Simulation summary

monoclinic Al3As6Ga5Sb2 [Pm], tellurium at the antimony position (TeSb) (next to 1 Al and 3 Ga), 1 out of 4 by LDA (remark: doubtful: it includes the strain energy of another functional's geometry) -> substitution energy 0.32 eV
rhombohedral Mg3Ni5O8 [R-3m], copper at the nickel position (CuNi) (site 1 of 3), 1 out of 10 by r²SCAN (remark: not the ground state) -> substitution energy 0.89 eV